First-principles data

According to LAK on r²SCAN geometries, a Zn atom (bonded to 4 O at 1.90 to 2.04 Å) in low-density a-InGaZnO<sub>4</sub> (ρ = 5.53 g/cm³) (quenched structure 1, no defects) (remark: such values missed their lab check; a learned potential made the glass) has a C_Q(⁶⁷Zn) of -20.0 MHz.